With optB88-vdW//rev-vdW-DF2, we obtain for CH2CH2OH on O-precovered Mo(110) (10.7 O/nm²) (slab cell with a surface area of 1.12 nm²) (remark: the same calculation in rev-vdW-DF2 missed its lab check on clean surfaces; the layer rearranges into a lower form than its reference; the layer has a lower arrangement that the search missed) a formation energy referenced to gas-phase CH4, H2O and H2 of 0.97 eV and a ΔΔE_ads vs. clean surface (positive = weaker binding) of 0.08 eV. With r²SCAN, we obtain for Ba on Hf's site next to S on O's site in monoclinic HfO2 [P21/c] (charge 0, on the O site with 3 Hf at 2.04 to 2.14 Å) a Bader charge on a single O atom at 2.5 Å from the defect centre of -1.35 e, a Bader charge on a single O atom at 2.6 Å from the defect centre of -1.28 e, a Bader charge on a single Hf atom at 2.7 Å from the defect centre of 2.59 e, a 2-atom average of the O net atomic charge (Bader) at 2.8 Å from the defect center of -1.32 e, a Bader charge on a single Hf atom at 2.9 Å from the defect centre of 2.52 e and a Bader charge on a single O atom at 2.9 Å from the defect centre of -1.23 e.